Calculated properties

LAK on r2SCAN geometries run on amorphous InGaZnO4, Ga atom (bonded to 4 O; 3.96 Å from the defect) at an O vacancy (charge +2; the missing O was bonded to 1 In, 1 Ga and 2 Zn; nearest metals Ga at 2.0 Å, Zn at 2.1 Å, Zn at 2.2 Å, In at 2.4 Å and Ga at 3.5 Å) (remark: such values missed their lab check; a learned potential made the glass) finished: quadrupole coupling C_Q of ⁷¹Ga = -13.2 MHz